Computed values

Ag3InSr2Zn4 (P-4m2, #115) was studied in r2SCAN, where its lightness in the CIE L*a*b* color space equals 90, its a* equals -2, its CIELAB b* equals 7 and its colour coordinate C* (CIELAB) equals 7. Within r2SCAN, GaYZn (P-6m2, #187) is found to have a lightness in the CIE L*a*b* color space of 72, an a* of 9, a CIELAB b* of 4 and a colour coordinate C* (CIELAB) of 9. La4ScZn5 (P4/mmm) was studied in r2SCAN, where its lightness in the CIE L*a*b* color space equals 82, its a* equals 0.00, its CIELAB b* equals -2 and its colour coordinate C* (CIELAB) equals 2. MgPd5Au6 (Immm) was studied in r2SCAN, where its lightness in the CIE L*a*b* color space equals 80, its a* equals 1, its CIELAB b* equals 5 and its colour coordinate C* (CIELAB) equals 5. Pd5Sn2Y (Immm, #71) was studied in r2SCAN, where its lightness in the CIE L*a*b* color space equals 77, its a* equals 1, its CIELAB b* equals 5 and its colour coordinate C* (CIELAB) equals 5. Within r2SCAN, AuRh2Se4 (Fd-3m, #227) is found to have a lightness in the CIE L*a*b* color space of 73, an a* of -2, a CIELAB b* of -4 and a colour coordinate C* (CIELAB) of 4. GaNi4Ti (C2/m, #12) was studied in r2SCAN, where its lightness in the CIE L*a*b* color space equals 78, its a* equals 0.00, its CIELAB b* equals -5 and its colour coordinate C* (CIELAB) equals 5. Ge3Ni2Sc3 (Cmcm, #63) was studied in r2SCAN, where its lightness in the CIE L*a*b* color space equals 74, its a* equals 0.00, its CIELAB b* equals 3 and its colour coordinate C* (CIELAB) equals 3. Within r2SCAN, CoGa5Mg (P4/mmm, #123) is found to have a lightness in the CIE L*a*b* color space of 84, an a* of 3, a CIELAB b* of -2 and a colour coordinate C* (CIELAB) of 4. AlLaPd2Sn (P4/nmm, #129) was studied in r2SCAN, where its lightness in the CIE L*a*b* color space equals 81, its a* equals -1, its CIELAB b* equals 19 and its colour coordinate C* (CIELAB) equals 19. Within r²SCAN+U, CsNi2F6 (Fd-3m) is found to have a lightness in the CIE L*a*b* color space of 18, an a* of -9, a CIELAB b* of -10 and a colour coordinate C* (CIELAB) of 14. Within r2SCAN, Ag2BaInZn (Imm2, #44) is found to have a lightness in the CIE L*a*b* color space of 84, an a* of 3, a CIELAB b* of 3 and a colour coordinate C* (CIELAB) of 4. Within r2SCAN, GaPd3Sc4 (R-3m, #166) is found to have a lightness in the CIE L*a*b* color space of 69, an a* of 6, a CIELAB b* of 14 and a colour coordinate C* (CIELAB) of 15. Within r2SCAN, LaTa2Ni9 (R-3m) is found to have a lightness in the CIE L*a*b* color space of 85, an a* of -2, a CIELAB b* of 5 and a colour coordinate C* (CIELAB) of 5. Within r2SCAN, BaGaGeMg2 (I4mm, #107) is found to have a lightness in the CIE L*a*b* color space of 74, an a* of 6, a CIELAB b* of 0.00 and a colour coordinate C* (CIELAB) of 6. Au2HfIn (P4/mmm, #123) was studied in r2SCAN, where its lightness in the CIE L*a*b* color space equals 79, its a* equals 2, its CIELAB b* equals 3 and its colour coordinate C* (CIELAB) equals 4. Ag3GaLa2 (Pmm2, #25) was studied in r2SCAN, where its lightness in the CIE L*a*b* color space equals 81, its a* equals -2, its CIELAB b* equals 10 and its colour coordinate C* (CIELAB) equals 11. Pd8Pt2Al (C2/m) was studied in r2SCAN, where its lightness in the CIE L*a*b* color space equals 87, its a* equals 1, its CIELAB b* equals 4 and its colour coordinate C* (CIELAB) equals 4. Within r2SCAN, N2ScTi (R-3m, #166) is found to have a lightness in the CIE L*a*b* color space of 51, an a* of 5, a CIELAB b* of 1 and a colour coordinate C* (CIELAB) of 5. BaPdZn2 (Cmcm, #63) was studied in r2SCAN, where its lightness in the CIE L*a*b* color space equals 80, its a* equals -2, its CIELAB b* equals 10 and its colour coordinate C* (CIELAB) equals 11. Within r2SCAN, Ga5Mg7Sn (Imm2, #44) is found to have a lightness in the CIE L*a*b* color space of 93, an a* of 0.00, a CIELAB b* of 0.00 and a colour coordinate C* (CIELAB) of 1. Within r²SCAN+rVV10, AsBa2Bi2In2 (C2/m, #12) is found to have a lightness in the CIE L*a*b* color space of 74, an a* of 4, a CIELAB b* of -1 and a colour coordinate C* (CIELAB) of 4. Within r2SCAN, ThTl3 (Pm-3m, #221) is found to have a lightness in the CIE L*a*b* color space of 86, an a* of -3, a CIELAB b* of 12 and a colour coordinate C* (CIELAB) of 12. BaNi2Zn (R-3m) was studied in r2SCAN, where its lightness in the CIE L*a*b* color space equals 77, its a* equals 2, its CIELAB b* equals -3 and its colour coordinate C* (CIELAB) equals 3. AcAuZn (P6_3/mmc, #194) was studied in r2SCAN, where its lightness in the CIE L*a*b* color space equals 88, its a* equals -3, its CIELAB b* equals 16 and its colour coordinate C* (CIELAB) equals 16. Ba3In8Pd3 (Immm, #71) was studied in r2SCAN, where its lightness in the CIE L*a*b* color space equals 79, its a* equals 0.00, its CIELAB b* equals -1 and its colour coordinate C* (CIELAB) equals 1. Within r2SCAN, B2InIr2 (Fddd, #70) is found to have a lightness in the CIE L*a*b* color space of 69, an a* of 3, a CIELAB b* of -2 and a colour coordinate C* (CIELAB) of 3. Ba3Mg4Ga4 (Immm) was studied in r2SCAN, where its lightness in the CIE L*a*b* color space equals 80, its a* equals 1, its CIELAB b* equals -5 and its colour coordinate C* (CIELAB) equals 5. Within r²SCAN+rVV10, SSeTeZr (P2_1/m, #11) is found to have a lightness in the CIE L*a*b* color space of 70, an a* of 1, a CIELAB b* of 0.00 and a colour coordinate C* (CIELAB) of 1. Within r2SCAN, Ba2Pt4AgSn3 (P-4m2) is found to have a lightness in the CIE L*a*b* color space of 78, an a* of 1, a CIELAB b* of 13 and a colour coordinate C* (CIELAB) of 13. Within r2SCAN, Ag3AuSc4 (P4/mmm, #123) is found to have a lightness in the CIE L*a*b* color space of 64, an a* of 12, a CIELAB b* of -3 and a colour coordinate C* (CIELAB) of 13. Within r2SCAN, AuRh2Ti3 (P4/mmm, #123) is found to have a lightness in the CIE L*a*b* color space of 75, an a* of 3, a CIELAB b* of 2 and a colour coordinate C* (CIELAB) of 4.